## rhombohedral AlF<sub>3</sub>, Cr<sub>Al</sub>
DD-RSH-CAM results
remark: the carriers may be the host's own; a charge may not be stable; this method missed its lab check
highest stable charge: 3 e

## Si2ON2 in Cmc21, Sc on Si's site
DD-RSH-CAM results
remark: a lower state may be missing; a further charge may be stable; this method missed its lab check
highest stable charge: 1 e
lowest stable charge: -3 e

## HfO<sub>4</sub>Zr in No. 65, Ge<sub>Zr</sub>
DD-RSH-CAM results
remark: the carriers may be the host's own; a charge may not be stable
highest stable charge: 2 e

## w-InN, Mg<sub>In</sub>
r²SCAN with HSE06 band edges results
remark: this method missed its lab check
highest stable charge: 0.00 e
lowest stable charge: -1 e